Compound  Symmetry  System  Method  Remark  Result  experiment
trigonal Ge1 Sb3 Sc1 Te7  P3m1  neutral missing Te atom (site 4 of 7), simulation box of 36 atoms  r2SCAN+rVV10  -  mean outward shift of the defect site's first shell of neighbours -0.006 Å; largest shift of a host atom 0.654 Å  -
rhombohedral ordered CdSe0.75Te0.25(11-20) slab  R3m  6.6 Å thick film  HSE06  -  ionization energy 6.02 eV  -
Ta2 Ti1 W8  -  (001) surface slab, ~14 Å thick, indexed on the ordered crystal's axes, outermost W replaced by Mo  r²SCAN  -  density of states within about 0.2 eV of the Fermi level 0.707 states/eV per atom  -
kyanite (Al2SiO5)  -  -  r2SCAN+D4  -  computed widest gap near the Fermi level 6.707 eV; computed gap between filled and empty levels 6.707 eV  band gap 9.4 eV (kyanite, 300 K, normal-incidence specular reflectance)
cubic P1 Pd1 Ru1(110) slab  F-43m  9.8 Å thick film  HSE06  doubtful: it includes the strain energy of another functional's geometry  surface energy 1.63 J/m2  -
monoclinic Eu1 K1 O3 Pd1  C2/m  Pb-for-Eu substitution, 1/6 substitution  PBE0-1/3  -  computed widest gap near the Fermi level 2.122 eV; computed gap between filled and empty levels 2.122 eV; net spin moment of the cell 29 μB; largest spin moment on one atom 5.971 μB  -
rhombohedral ordered AlP0.5As0.5(11-20) slab  R-3m  3.6 Å thick film  LDA  -  electron affinity 4.62 eV  -
monoclinic Br1 Li1 O2 Po1(010) slab  P21/m  4.1 Å thick film  BEEF-vdW  -  computed smallest direct gap 2.906 eV  -
monoclinic Cd2 Hg1 Se3  Cm  -  HSE06  -  computed widest gap near the Fermi level 0.896 eV; computed gap between filled and empty levels 0.896 eV  -
Hf5AlSn2  C2/c  neutral Al vacancy, 32-atom cell, from the pure elements  HSE06  doubtful: it includes the strain energy of another functional's geometry  defect formation energy 3.92 eV  -
monoclinic Au3 Ca1 Sn3(010) slab  P21/m  7.0 Å thick film  PBEsol  -  density of states within about 0.2 eV of the Fermi level 0.324 states/eV per atom  -
trigonal ordered K0.25Na1.75O  P3m1  -  optB86b-vdW  doubtful: it includes the strain energy of another functional's geometry  energy of mixing from Na2O and K2O in the P-3m1 structure -5.127 meV/atom  -